First-principles data

Li₂₀Sr₁₀GeSi₈O₃₆(O₂)₂ in P1 / HSE06 / net moment: 0.00 μB per atom
Lu₂FeIr₅B₂ in P4/mbm / r2SCAN / bulk modulus: 237 GPa
CeNi₃ in P6₃/mmc / r2SCAN+rVV10 / net moment: 0.00 μB per atom
Ag₂HgGeSe₂S₂ in Pc / r2SCAN / calculated least direct gap: 0.55 eV